Computed values

PtNi2Cu5 (I4/mmm), (100) surface, 5.4 Å film | DFT-PBEsol | surface energy: 2.15 J/m²
BaIrGe(100) surface (P4/nmm), 6.3 Å thick film | DFT (r2SCAN) | surface energy: 0.79 J/m²
ScNiP (Pnma), (100) surface, 9.4 Å film | DFT-PBEsol | surface energy: 2.32 J/m²
PbBiO2F(001) surface (P2_1/m), 14.4 Å thick film | DFT (LDA) (remark: doubtful: it includes the strain energy of another functional's geometry) | surface energy: 0.59 J/m²
Sc2Zr2N3(001) surface (C2/m), 5.4 Å thick film | r²SCAN+SOC (remark: doubtful: it includes the strain energy of another functional's geometry) | surface energy: 2.11 J/m²
Sn4PSe3 (I4/mmm), (100) surface, 14.5 Å film | DFT (LDA) (remark: doubtful: it includes the strain energy of another functional's geometry) | surface energy: 0.35 J/m²
HfNbPd (P4/nmm), (100) surface, 5.1 Å film | hybrid DFT (HSE06) (remark: doubtful: it includes the strain energy of another functional's geometry) | surface energy: 2.23 J/m²
Fe5Pt2PdNi2(110) surface (Pmmm), 6.4 Å thick film | DFT (r2SCAN) (remark: doubtful: it includes the strain energy of another functional's geometry) | surface energy: 1.95 J/m²
ordered Mg0.5Zn0.5S(010) surface (Pmc2_1), 6.8 Å thick film | DFT-PBEsol | surface energy: 0.56 J/m²
Na2Li2IrO4(001) surface (C2/m), 12.0 Å thick film | DFT (r2SCAN) | surface energy: 0.46 J/m²
Ta2W3(10-11) surface (R-3m), 15.0 Å thick film | vdW-DF-cx (remark: doubtful: it includes the strain energy of another functional's geometry) | surface energy: 4.06 J/m²
RbCa2Cl5(100) surface (Immm), 4.2 Å thick film | BLYP+D3(BJ) (remark: doubtful: it includes the strain energy of another functional's geometry) | surface energy: 0.42 J/m²
Ag3ZnIn8 (Pm-3m), (111) surface, 11.3 Å film | DFT-PBEsol | surface energy: 0.63 J/m²
Ti3Pd2(101) surface (P4/mmm), 8.4 Å thick film | DFT (r2SCAN) (remark: doubtful: it includes the strain energy of another functional's geometry) | surface energy: 2.01 J/m²
La5IrGa2 (Pbam), (100) surface, 11.9 Å film | DFT-PBEsol | surface energy: 0.82 J/m²
W3Ag(010) surface (Immm), 8.8 Å thick film | EAM (force field) | surface energy: 1.80 J/m²
WTaAs3 (C2/m), (100) surface, 22.1 Å film | PET-MAD-S 1.6 (machine-learned potential) | surface energy: 0.75 J/m²
V2MoGe6 (C222), (001) surface, 6.6 Å film | DFT-PBEsol | surface energy: 1.72 J/m²
Ta4Ir(100) surface (I4/m), 10.7 Å thick film | PET-OMAD-S (machine-learned potential) | surface energy: 2.74 J/m²
BaSr2CaSb2O(100) surface (I4mm), 12.3 Å thick film | DFT (LDA) (remark: doubtful: it includes the strain energy of another functional's geometry) | surface energy: 0.87 J/m²
HfZr2MoC4(010) surface (C2/m), 8.1 Å thick film | hybrid DFT (HSE06) (remark: doubtful: it includes the strain energy of another functional's geometry) | surface energy: 3.11 J/m²
In2AlN3(11-20) surface (P-3m1), 7.9 Å thick film | PET-OMat-S (machine-learned potential) | surface energy: 1.48 J/m²
Ti2VC3(100) surface (I4/mmm), 9.0 Å thick film | DFT-PBEsol | surface energy: 3.69 J/m²
WCo2Pt(100) surface (I-4m2), 9.1 Å thick film | hybrid DFT (HSE06) (remark: doubtful: it includes the strain energy of another functional's geometry) | surface energy: 2.55 J/m²